Computed values

formula  symmetry  theory  calculated E<sub>onset</sub> − E<sub>g</sub> [eV]  direct absorption onset at α = 10 μm⁻¹ [eV]  direct contribution to the absorption coefficient at 589 nm [per μm]  ideal solar cell efficiency for a 0.5 μm thick absorber with direct absorption only [%]
AuGe(PO4)2  C2/m  r²SCAN shifted to the HSE06 gap  0.15  2.27  0.00  13.9